Simulation summary

compound; space group; case; method; remark; result
In₇P₆Sb; No. 1; Ge_P (site 4 of 6), 1 in 12; r2SCAN; -; "unit cell dimension a 4.206 Å; b-axis lattice constant 7.352 Å; unit cell dimension c 12.89 Å; mean dopant-site bond length (CN = 4) 2.595 Å; change in average atomic volume 0.739 %"
SiSnBi; No. 8; -; r2SCAN; doubtful; density of states N(E) averaged over approximately EF ± 0.4 eV 0.388 states/eV per atom
CaMg₅Ga₂; No. 71; -; r2SCAN; -; "unit cell dimension a 4.131 Å; b-axis lattice constant 8.395 Å; unit cell dimension c 10.55 Å; density 2.732 g cm⁻³; average nearest-neighbor distance 2.819 Å; minimum interatomic distance 2.754 Å"
Sn₄Si₄C₅Ge₃; No. 1; Fe_Si (site 2 of 4), 1 in 8; MACE-MPA-0 (machine-learned potential); -; substitution energy E_sub 0.9 eV